Computed values

Crystal  Symmetry  Method  Area fraction of {001} facets in the Wulff shape [%]
Al2 Eu1 Ga2  I4/mmm, No. 139  r2SCAN meta-GGA  1